Within optB88-vdW//rev-vdW-DF2, the reaction Pt(acac)2(g) + 3 SiH2Cl2(g) → PtSi(s) + 2 CH3C(O)CHCCH2(g) + 2 SiCl2(g) + H2(g) + 2 HCl(g) + 2 H2O(g) (acac: acetylacetonate) (remark: this method missed its lab check, putting depositions too far uphill) is found to have a ΔE_rxn (electronic) of 5.46 eV, a reaction free energy at 200 °C with each gas at 1 bar of 1.29 eV, a reaction free energy at 300 °C with each gas at 1 bar of 0.49 eV and a reaction free energy at 400 °C with each gas at 1 bar of -0.32 eV. The γ-line for a rigid shift of 1/2[11̄1] on the (121) plane of tetragonal copper dialuminide in #140 (cut between adjacent atomic planes with a spacing of 1.17 Å) was studied in DFT (r2SCAN) (remark: not checked against measurements), where its γ_us (normal relaxation only) equals 1047 mJ/m², its position of the unstable stacking fault as a fraction of the slip vector (normal relaxation only) equals 0.69 and its theoretical shear strength from the maximum slope of the γ-surface slip path, with relaxation only perpendicular to the slip plane equals 11.01 GPa. An O atom (bonded to 3 In; to 3 In and 1 Ga without the defect; 2.53 Å from the defect) at an O vacancy (charge +2; the missing O was bonded to 2 In and 2 Zn; nearest metals Zn at 2.1 Å, In at 2.3 Å, In at 2.4 Å, Zn at 2.6 Å and Ga at 3.2 Å) in InGaZnO₄ with an amorphous structure was studied in LAK on r2SCAN geometries (remark: such values missed their lab check; a learned potential made the glass), where its C_Q(¹⁷O) equals 3.93 MHz. Within TASK on r2SCAN+rVV10 geometries, a polar Pca2_1 Hf₀.₅Zr₀.₅O₂(001) slab between the Ti faces of two TiN(111) electrodes shorted together (8 cation planes thick, ordered alloy, rock-salt TiN strained to fit the film, abrupt single-domain model, polarization counted from cubic fluorite, with 1/2 N added for each outermost cation at its top interface) (remark: not checked against measurements; a band edge is near the Fermi level in r2SCAN+rVV10, so carriers may spill into the film) is found to have a Δ[(φ_n,top + φ_n,bottom)/2] between polarization states (up − down) of -0.33 eV. An O atom (bonded to 1 In and 2 Ga at 1.85 to 2.10 Å) in amorphous indium gallium oxide with an atomic In:Ga ratio of 1:1 (quenched structure 3, no defects) was studied in DFT (r2SCAN) (remark: such values missed their lab check; a learned potential made the glass), where its C_Q(¹⁷O) equals 5.63 MHz and its quadrupolar asymmetry parameter η_Q equals 0.20. An H atom (of a hydroxyl; nearest O at 0.969 and 2.30 Å; its O has In at 2.15 Å (which has 6 O), In at 2.27 Å (5 O), In at 2.48 Å (6 O)) at interstitial H (charge -1; as a hydroxyl; nearest metals In at 2.6 Å, Ga at 2.7 Å, In at 2.7 Å, In at 2.7 Å and In at 2.8 Å) in In-Ga-Zn oxide (amorphous, 10:1:1 metal atomic ratio) was studied in HSE06 on r2SCAN geometries (remark: such values missed their lab check, which had only other elements; a learned potential made the glass; it may ionize in a larger cell; metals trap two of the electrons, and in HSE06 such forms are almost never as stable as charge +1), where its electric quadrupole coupling constant C_Q of the ²H nucleus equals 0.292 MHz and its quadrupolar asymmetry parameter η_Q equals 0.06. W(100) with one W atom 3.1 Å below the surface replaced by Zn was studied in BEEF-vdW on rescaled rev-vdW-DF2 geometries (remark: the same calculation in rev-vdW-DF2 missed its lab check on pure metals), where its E_sub (Zn replacing W, solid Zn and W as references) equals 1.17 eV and its segregation energy E_seg with respect to the same type of site at a depth of 4.6 Å (negative if this site is favoured) equals -0.32 eV. the reaction NO* → N* + O* on Si-terminated ZrSi2(021) (axes c < a < b) was studied in harmonic transition-state theory on optB88-vdW//rev-vdW-DF2 (remark: the same calculation in rev-vdW-DF2 missed its lab check on barriers; no saddle was found on the path), where its base-10 logarithm of the per-site reverse rate constant in s⁻¹ at 300 °C and unit coverages equals -17.3. Within PBEsol + Boltzmann transport with a constant mean free path, hexagonal NbReSi in #189 (r²SCAN geometry) (remark: the same calculation in r2SCAN missed its lab check; so anisotropic that a polycrystal's value can lie far from the mean) is found to have an ordinary R_H (B ∥ a, B → 0, 295 K) of 0.837 ×10⁻¹⁰ m³/C, a weak-field ordinary Hall constant at 295 K for a c-axis field (positive if hole-like) of 0.178 ×10⁻¹⁰ m³/C and an orientationally averaged weak-field ordinary Hall coefficient at 295 K of 0.617 ×10⁻¹⁰ m³/C. the reaction of HF with GeCl(OH)₃ in water to give HCl and GeF(OH)₃ (undissociated species, c = 1 mol/L, pure H2O as implicit solvent only) was studied in PBE0-D3(BJ)/SMD//B3LYP-D4 (remark: checked against only a few measurements; the continuum hydrates HF too weakly), where its Gibbs free energy change for the reaction at 25 °C equals 10.8 kJ mol⁻¹. Pca2₁ Hf₀.₅Zr₀.₅O₂ with 6.25% Ge on the cation sites ((001) layer strained biaxially by -1%, random alloy modelled by a single Hf₁₅Zr₁₅Ge₂O₆₄ SQS, no domain walls, long axis as 1 and polarization direction as 3, fluorite taken as the nonpolar reference) was studied in DFT (LDA) (remark: not checked against measurements), where its effective piezoelectric coefficient d33,f of a clamped film along the film normal equals -3.72 pm/V. Within hybrid DFT (HSE06), F on O's site in amorphous In-Ga oxide (In:Ga = 1:2) (at an O site originally bonded to Ga at 1.84 Å, Ga at 1.88 Å, In at 2.17 Å, Fermi level at the conduction band minimum, against ½F2 and ½O2) (remark: a learned potential made the glass; not checked against measurements; one site in one model) is found to have an E^f (q = +1) of -0.27 eV. Substitutional Mg on the Ga site at the Ga core of a Lomer dislocation in cubic gallium arsenide in #216 (Burgers vector 1/2⟨110⟩, line along ⟨110⟩, glide plane (001), core structure: 5/7 ring, one defect per 16.0 Å of line) was studied in DFT (r2SCAN) (remark: the crystal between the cell's cores is strongly sheared), where its shortest bond length of Mg at the dislocation core in the -1 charge state equals 2.63 angstrom, its net atomic charge of Mg at the dislocation core from Löwdin population analysis, charge state -1 equals 1.40 e, its distance of the lowest-energy site from the dislocation core centre, charge state -1 equals 4.2 angstrom and its excess Voronoi volume, in the undecorated dislocation core, of the lowest-energy site for defect charge -1 equals 11.0 %. Within LAK on r2SCAN+rVV10 geometries, Nb-substituted 2H-WS₂ (P63/mmc, 2% of W replaced, N_Nb = 3.7×10²⁰ cm⁻³) (layered crystal in bulk form, neutral dopant superlattice, r2SCAN+rVV10 cell parameters of the undoped host, SOC excluded) (remark: the same calculation in HSE06 missed its lab check) is found to have an optical effective mass m*_opt (undoped host, rigid bands, same hole concentration) of 0.692 mₑ and an unscreened free-carrier plasma energy from rigid emptying of the undoped host's valence bands to the same hole concentration of 0.856 eV. Within r2SCAN+rVV10//rev-vdW-DF2, the reaction CO2* → CO* + O* on Al/Co-terminated CoAl(110) (remark: the same calculation in rev-vdW-DF2 missed its lab check; the slab's lower magnetic state isn't used) is found to have an activation energy from the adsorbed reactant of 0.23 eV and a transition-state level on the energy profile, with the gas-phase reactant as zero of -0.79 eV. An In atom (neighbours O at 2.12, 2.14, 2.15, 2.22 and 2.34 Å; H at 1.80 Å; nearest metal Zn at 3.10 Å; 1.8 Å from the defect) at interstitial H (charge -1; as H on metal; nearest metals In at 1.8 Å, In at 2.2 Å, Ga at 2.9 Å, In at 3.0 Å and Zn at 3.7 Å) in In-Ga-Zn oxide (amorphous, 3:1:1 metal atomic ratio) was studied in LAK on r2SCAN geometries (remark: such values missed their lab check, which had only other elements; a learned potential made the glass; usually not the lowest form at this charge; includes a lasting rearrangement of the glass), where its nuclear quadrupole interaction constant C_Q(¹¹⁵In) equals -245 MHz and its quadrupolar asymmetry parameter η_Q equals 0.49. Within optB88-vdW//r2SCAN+rVV10, the reaction O-H* + Ru(dmbd)(CO)3 → O-Ru(CO)3(dmbd·H)* (Ru(dmbd)(CO)3 = tricarbonyl(2,3-dimethylbutadiene)ruthenium) at a full inhibitor layer of acetic acid (bound by AcOH + OH* → C2H3O2* + H2O; 0.7 per nm²) on methylated amorphous SiO2 (a model of SiOCH), with 2.8 Si-CH3 and 1.4 OH per nm² (1.45 nm² cell) (remark: not checked against measurements; an unconfirmed saddle; one patch of a glass that a learned potential made; the slab may have a lower form) is found to have a TS energy relative to separated reactants of 1.58 eV, a barrier height measured from the adsorbed state of 2.42 eV and a shift of the transition-state energy by the inhibitor, inhibited less uninhibited surface, each at its best site of 1.28 eV. the reaction MoCp(CO)2(NO)* + O* → Mo(cyclo[CCHCHCHCH])(CO)2(NO)* + OH* on Mo(321) was studied in RPBE//rev-vdW-DF2 (remark: this method puts whole depositions too far uphill), where its surface reaction energy ΔE, each adsorbate in its own cell equals 0.27 eV. Within r2SCAN+rVV10//rev-vdW-DF2, C–H bond scission of adsorbed CH to C* and H* on Co(0001) (remark: not checked against measurements) is found to have a surface reaction energy ΔE, each adsorbate in its own cell of 0.40 eV. rocksalt-structured Zn₀.₆₇Mg₀.₃₃O with substitutional Y (8.33% of cation sites) and charge-compensating cation vacancies (4.17% of cation sites) (stress-free, Zn₂₆Mg₁₆Y₄O₄₈ SQS supercell, one configuration) was studied in DFT-PBEsol (remark: the same calculation in r2SCAN+rVV10 missed its lab check), where its total energy relative to the wurtzite structure equals 1.8 meV per formula unit. Within detailed balance with unit sticking on r2SCAN+rVV10//rev-vdW-DF2, Al(CH₃CH(CH₂)CH₃)3 adsorbed on Al/Rh-terminated RhAl(110) (remark: the same calculation in rev-vdW-DF2 missed its lab check on binding energies; some starts fell apart, so it may be short-lived) is found to have a log10 of the thermal desorption rate constant k_des in s⁻¹ at 200 °C of -3.0, a log10 of the thermal desorption rate constant k_des in s⁻¹ at 300 °C of 0.9 and a log10 of the thermal desorption rate constant k_des in s⁻¹ at 400 °C of 3.5. N(O) in beta-gallium(III) oxide (lowest formation energy configuration for each q) was studied in DD-r2SCAN (remark: not checked against measurements), where its charge-state +1 relaxation volume, Fermi level pinned to the valence band edge equals 3.6 Å3, its relaxation volume at charge +1, Fermi level at the bottom of the conduction band equals 10.7 Å3, its slope of defect formation energy vs. (001) biaxial tensile strain, charge state +1, Fermi level at VBM equals -201 meV/% and its strain derivative of the defect formation energy under uniaxial tension along [100], charge state +1, Fermi level at the VBM equals -114 meV/%. The reaction MoO2(acac)* + H2 → MoHO(OH)(acac)* on β-Si3N4(0001) with 6.0 OH and 6.0 NH per nm², carrying the product of O-H* + MoO2(acac)2 → O-MoO2(acac)* + Hacac (lateral cell area: 1.50 nm²) was studied in ωB97M-V//r2SCAN+rVV10 (remark: not checked against measurements; the slab has a lower form), where its barrier height measured from the adsorbed state equals 1.63 eV, its TS energy relative to separated reactants equals 1.59 eV and its E(adsorbed products) − E(separated reactants) equals 0.24 eV. A Zn atom (neighbours O at 1.97, 2.01, 2.03 and 2.18 Å; nearest metal Ga at 2.98 Å; 2.59 Å from the defect) at interstitial H (charge 0; as H on metal; nearest metals Ga at 1.9 Å, Zn at 2.6 Å, Ga at 2.7 Å, Ga at 2.8 Å and In at 2.9 Å) in In-Ga-Zn oxide (amorphous, 2:1:1 metal atomic ratio) was studied in LAK on r2SCAN geometries (remark: a learned potential made the glass; this form is never the stable one in HSE06), where its local s spin magnetization inside the PAW sphere equals -0.002 electrons, its p spin population ρ_p inside the atom's PAW sphere equals -0.003 electrons and its d spin density integrated over the atom's PAW sphere equals 0.001 electrons. Within ωB97M-V//ωB97X-D3(BJ), the gas-phase dissociation TaO2I⁺ → TaOI⁺ + O (remark: not checked against measurements) is found to have a fragmentation energy at 0 K of 4.87 eV. The reaction C4H9S* + H2O → BuSH + OH* at a full inhibitor layer of butanethiol (bound by BuSH → C4H9S* + ½ H2; 5.7 per nm²) on Ru(0001) (clean surface) (cell footprint 1.57 nm², gas pressure set to 10 Pa) was studied in transition-state theory on r2SCAN+rVV10 (remark: this method missed its lab check on layers' densities and losses; a higher saddle may lie on the way; the loss may only thin the layer), where its base-10 logarithm of the per-site net rate in s⁻¹ at 150 °C, assuming no competing reactions equals -17.6, its base-10 logarithm of the per-site net rate in s⁻¹ at 250 °C, assuming no competing reactions equals -12.9, its base-10 logarithm of the per-site net rate in s⁻¹ at 350 °C, assuming no competing reactions equals -9.7 and its base-10 logarithm of the per-site net rate in s⁻¹ at 450 °C, assuming no competing reactions equals -7.4. Within hybrid DFT (HSE06), Mo(Al) in α-aluminum oxide (neutral charge state, spin magnetic moment 3 μ_B) is found to have an on-site force constant of Mo along the softest direction of 31.9 eV/Å², a middle eigenvalue of the on-site force-constant matrix of Mo of 36.3 eV/Å² and an on-site force constant of Mo along the stiffest direction of 36.3 eV/Å². the gas-phase reaction Si(OMe)4 → Si(OMe)3 + OMe was studied in ωB97M-V//PBE0-D3(BJ) (remark: not checked against measurements), where its bond dissociation enthalpy at 298 K equals 520.0 kJ mol⁻¹, its Δ_rG (298 K, 1 bar) equals 465 kJ mol⁻¹, its Δ_rG (500 K, 1 bar) equals 426 kJ mol⁻¹ and its Δ_rG (700 K, 1 bar) equals 388 kJ mol⁻¹. the electron-induced heterolytic cleavage HfCl₂(NH₂)₂ → HfCl(NH₂)₂⁺ + Cl⁻ in the gas phase was studied in CCSD(T)//ωB97X-D3(BJ) (remark: not checked against measurements), where its minimum energy thermochemically required for the reaction at 0 K equals 8.30 eV. Within RPBE-D3//r2SCAN+rVV10, AlMe2(OiPr) adsorbed on a free monolayer of MoS2, with one top S in 16 missing (coverage 0.72 per nm², intact) (remark: not checked against measurements; counts from the monomer, though the vapour can be largely dimers) is found to have an adsorption energy (negative if bound) of -0.80 eV. gaseous Zr(OtBu)3 (name: tris(tert-butoxo)zirconium) was studied in binary-encounter-Bethe (BEB) theory on Hartree-Fock orbitals with an ωB97M-V threshold (remark: not checked against measurements; Hartree-Fock's electronic state may differ from DFT's), where its total electron-impact ionization cross section Q_ion(8 eV) equals 0.594 Å², its total electron-impact ionization cross section Q_ion(10 eV) equals 1.05 Å², its total electron-impact ionization cross section Q_ion(12 eV) equals 1.64 Å², its total electron-impact ionization cross section Q_ion(15 eV) equals 4.31 Å², its total electron-impact ionization cross section Q_ion(20 eV) equals 12.7 Å² and its total electron-impact ionization cross section Q_ion(30 eV) equals 25.5 Å². Within PBE0-D3(BJ)//ωB97X-D3(BJ), gaseous CCl2 (name: dichloromethylene) (remark: this method's mean absolute error is over its lab check's limit) is found to have an adiabatic electron affinity (EA_a) of 1.68 eV.